A Zn atom (bonded to 4 O; 3.49 Å from the defect) at an O vacancy (charge 0; the missing O was bonded to 2 Ga and 1 Zn; nearest metals Ga at 1.4 Å, Ga at 1.6 Å, Zn at 2.2 Å, Ga at 3.3 Å and In at 3.3 Å) in InGaZnO₄ (amorphous, low density, 5.24 g/cm³) was studied in r2SCAN (remark: such values missed their lab check; a learned potential made the glass), where its ⁶⁷Zn C_Q equals 28.3 MHz and its asymmetry parameter of the nuclear quadrupole interaction equals 0.55.